formula, space group, system, functional, D_calc [g/cc], mean nearest-neighbour distance [Å], cell parameter a [Å], b-axis lattice constant [Å], c-axis length [Å], conventional unit cell angle β [deg]
monoclinic Zr2NbCN2, Cm, "Cm site ordering, fraction of unlike pairs = 67%", GGA-PBEsol, 6.975, 2.167, 10.58, 5.992, 5.497, 120.5